Calculated properties

According to MACE-MPA-0 (machine-learned potential), monoclinic ZnSnO3 (zinc metastannate) (C2/m) has a bulk modulus of 121 GPa.

According to EAM (force field), monoclinic Ni2Cu3 (C2/m) has a bulk modulus of 155 GPa.

At the RPBE level, Zn (Fm-3m) (remark: doubtful: the pseudopotential, basis or grid may have caused an error) shows a bulk modulus of 90 GPa. As measured, Zn (P63/mmc) has a bulk modulus of 72 GPa (293 K).

According to DFT-r2SCAN, YSc2AlN4 (P2/m) has a bulk modulus of 201 GPa.

According to DFT-r2SCAN, tetragonal Si2SnGe (P-4m2) has a bulk modulus of 73 GPa.

According to DFT-PBE, rhombohedral InGaS3 (R3c) has a bulk modulus of 69 GPa.

At the DFT-r2SCAN level, SiGeC2 (P-4m2) shows a bulk modulus of 212 GPa.

At the DFT (LDA) level, In4SbAsP2 (P-42m) shows a bulk modulus of 60 GPa.

According to EAM (force field), Co3Cu (P-6m2) has a bulk modulus of 164 GPa.

At the PET-OMAD-S (machine-learned potential) level, Pb4Te3S (Pm-3m) shows a bulk modulus of 45 GPa.

According to SevenNet-0 (machine-learned potential), CdZn5S2O4 (P3m1) has a bulk modulus of 88 GPa.

At the PET-OMat-S (machine-learned potential) level, orthorhombic CdHgZnTe3 (Imm2) shows a bulk modulus of 36 GPa.

At the rVV10 level, trigonal Sn4Se7S (P3m1) shows a bulk modulus of 35 GPa.

According to DFT-r2SCAN, orthorhombic Sn3Si (Fmm2) has a bulk modulus of 47 GPa.

According to MACE-MPA-0+D3(BJ) (machine-learned potential), monoclinic Bi4S3Se3 (C2/m) has a bulk modulus of 35 GPa.

At the rigid-ion Morse (force field) level, rhombohedral MgZnSi2O6 (R3) shows a bulk modulus of 194 GPa.

At the DFT-PBEsol level, orthorhombic GaAlNP (Pmc2_1) shows a bulk modulus of 126 GPa.

At the DFT-PBE level, monoclinic Ga6P3Sb2As (C2) shows a bulk modulus of 61 GPa.

At the PET-OMat-S (machine-learned potential) level, triclinic Li2Sb2SeS3 (P1) shows a bulk modulus of 20 GPa.

At the SevenNet-l3i5 (machine-learned potential) level, monoclinic SnGe5N8 (Pm) shows a bulk modulus of 141 GPa.

At the DFT-r2SCAN level, body-centered cubic lithium metal shows a bulk modulus of 13 GPa. Experimentally, it has a bulk modulus of 11.6 GPa (isothermal).

According to DFT-PBEsol, orthorhombic Al3GaPSb3 (Amm2) has a bulk modulus of 57 GPa.

According to DFT-PBE, trigonal In2PSb (P3m1) has a bulk modulus of 45 GPa.

At the DFT (LDA) level, trigonal CdHgSeTe (P3m1) shows a bulk modulus of 51 GPa.